We ran HSE06 on r²SCAN geometries on tetragonal SnO2 (P42/mnm) with 4.17% of the Sn atoms replaced by Mo (1.1×10²¹ cm⁻³) (periodic neutral impurities, r2SCAN lattice of the undoped host, spin-orbit coupling neglected) (remark: not checked against measurements) and found that its mean energy of the majority-spin Mo d level in the conduction band (above the valence band edge) is 4.33 eV, its bottom of the majority-spin Mo d level in the conduction band (above the valence band edge) is 4.30 eV, its top of the majority-spin Mo d level in the conduction band (above the valence band edge) is 4.35 eV, its filling of the majority-spin Mo d level in the conduction band is 0.0 % and its share on Mo of the majority-spin Mo d level in the conduction band is 74 %.